Simulation summary

[r2SCAN+rVV10 with HSE06 band edges] PdCoO₂(01-12) on HfSe₃(001) (remark: this method failed a lab check: a barrier's change between two metals on one substrate): n-type Schottky barrier = 0.51 eV, p-type Schottky barrier = 0.32 eV